PBE gives Al2Mo (P4/mmm) an a of 4.564 Å and a unit-cell parameter c of 2.760 Å.

PBEsol predicts that a neutral Ti-site vacancy (site 1 of 2) in ordered Hf0.25Ti0.75O2 (Immm) (cell size N_atoms = 36) (remark: doubtful: the moment doesn't fit the electron count, so bands are partly filled on this k-mesh) has a net μ_spin per cell of 3.055 μB and a maximum local spin moment of 0.460 μB.